[r²SCAN+rVV10] C14H19BrO4 (P21): principal component of the electric field gradient at the bromine site = 72.0 ×10²¹ V/m², quadrupole asymmetry parameter for bromine = 0.04, Br quadrupolar coupling constant CQ (absolute value) = 537 MHz, highest-frequency Br NQR line = 269 MHz
[r2SCAN] ZrPt (Pnma): principal component of the electric field gradient at the zirconium site = -5.60 ×10²¹ V/m², quadrupole asymmetry parameter for zirconium = 0.90, Zr quadrupolar coupling constant CQ (absolute value) = 23.8 MHz, highest-frequency Zr NQR line = 6.41 MHz
[r2SCAN] Hf3CuAl3Ge2 (P-62m): principal component of the electric field gradient at the hafnium site = 4.55 ×10²¹ V/m², quadrupole asymmetry parameter for hafnium = 0.19, Hf quadrupolar coupling constant CQ (absolute value) = 371 MHz, highest-frequency Hf NQR line = 79.1 MHz, principal component of the electric field gradient at the copper site = -2.02 ×10²¹ V/m², quadrupole asymmetry parameter for copper = 0.00
[r2SCAN] Y3Co2Ga (P4/mmm): principal component of the electric field gradient at the cobalt site = 1.09 ×10²¹ V/m², quadrupole asymmetry parameter for cobalt = 0.00, Co quadrupolar coupling constant CQ (absolute value) = 11.1 MHz, highest-frequency Co NQR line = 2.37 MHz, principal component of the electric field gradient at the gallium site = -4.05 ×10²¹ V/m², quadrupole asymmetry parameter for gallium = 0.00
[r²SCAN+U] Li4FeTeO6 (C2): principal component of the electric field gradient at the iron site = 17.3 ×10²¹ V/m², quadrupole asymmetry parameter for iron = 0.33, principal component of the electric field gradient at the tellurium site = -1.16 ×10²¹ V/m², quadrupole asymmetry parameter for tellurium = 0.28
[r2SCAN] Na2Ni2ZrS4 (P-1): principal component of the electric field gradient at the sodium site = -0.41 ×10²¹ V/m², quadrupole asymmetry parameter for sodium = 0.43, Na quadrupolar coupling constant CQ (absolute value) = 1.04 MHz, highest-frequency Na NQR line = 0.534 MHz, principal component of the electric field gradient at the nickel site = 6.80 ×10²¹ V/m², quadrupole asymmetry parameter for nickel = 0.08
[r2SCAN] Zr4SnSi (P4/mcc): principal component of the electric field gradient at the silicon site = 5.05 ×10²¹ V/m², quadrupole asymmetry parameter for silicon = 0.00
[r2SCAN] Ca2RuInN (P4/mmm): principal component of the electric field gradient at the calcium site = 3.37 ×10²¹ V/m², quadrupole asymmetry parameter for calcium = 0.94, Ca quadrupolar coupling constant CQ (absolute value) = 3.33 MHz, highest-frequency Ca NQR line = 0.645 MHz, principal component of the electric field gradient at the ruthenium site = -14.6 ×10²¹ V/m², quadrupole asymmetry parameter for ruthenium = 0.00
[r²SCAN+rVV10] Sr3AgN (Pm-3m): principal component of the electric field gradient at the strontium site = -21.8 ×10²¹ V/m², quadrupole asymmetry parameter for strontium = 0.00, Sr quadrupolar coupling constant CQ (absolute value) = 161 MHz, highest-frequency Sr NQR line = 26.8 MHz, principal component of the electric field gradient at the silver site = 0.00 ×10²¹ V/m², principal component of the electric field gradient at the nitrogen site = 0.00 ×10²¹ V/m²
[r2SCAN] ordered Sr0.5Ca0.5Al2O4 (Imm2): principal component of the electric field gradient at the strontium site = -6.54 ×10²¹ V/m², quadrupole asymmetry parameter for strontium = 0.52, Sr quadrupolar coupling constant CQ (absolute value) = 48.3 MHz, highest-frequency Sr NQR line = 7.86 MHz, principal component of the electric field gradient at the calcium site = -2.47 ×10²¹ V/m², quadrupole asymmetry parameter for calcium = 0.67
[r2SCAN] Sr2NiRh3Ga4 (P-4m2): principal component of the electric field gradient at the strontium site = 1.09 ×10²¹ V/m², quadrupole asymmetry parameter for strontium = 0.72, Sr quadrupolar coupling constant CQ (absolute value) = 8.05 MHz, highest-frequency Sr NQR line = 1.28 MHz, principal component of the electric field gradient at the nickel site = 0.53 ×10²¹ V/m², quadrupole asymmetry parameter for nickel = 0.00
[r2SCAN] La2Ag3InAl4 (P-4m2): principal component of the electric field gradient at the lanthanum site = 6.78 ×10²¹ V/m², quadrupole asymmetry parameter for lanthanum = 0.46, La quadrupolar coupling constant CQ (absolute value) = 33.8 MHz, highest-frequency La NQR line = 7.08 MHz, principal component of the electric field gradient at the indium site = -9.40 ×10²¹ V/m², quadrupole asymmetry parameter for indium = 0.00
[r2SCAN] Ta4AlC2P (P-6m2): principal component of the electric field gradient at the phosphorus site = -0.34 ×10²¹ V/m², quadrupole asymmetry parameter for phosphorus = 0.00
[r2SCAN] K2ScIO6 (R-3m): principal component of the electric field gradient at the scandium site = 0.066 ×10²¹ V/m², quadrupole asymmetry parameter for scandium = 0.00, Sc quadrupolar coupling constant CQ (absolute value) = 0.350 MHz, highest-frequency Sc NQR line = 0.075 MHz
[r2SCAN] Sc2Ni2Zn (Immm): principal component of the electric field gradient at the scandium site = 1.49 ×10²¹ V/m², quadrupole asymmetry parameter for scandium = 0.84, Sc quadrupolar coupling constant CQ (absolute value) = 7.93 MHz, highest-frequency Sc NQR line = 1.57 MHz, principal component of the electric field gradient at the nickel site = 5.76 ×10²¹ V/m², quadrupole asymmetry parameter for nickel = 0.14
[r2SCAN] BaRh3Ge6 (Cmcm): principal component of the electric field gradient at the barium site = 3.43 ×10²¹ V/m², quadrupole asymmetry parameter for barium = 0.63, Ba quadrupolar coupling constant CQ (absolute value) = 19.6 MHz, highest-frequency Ba NQR line = 10.4 MHz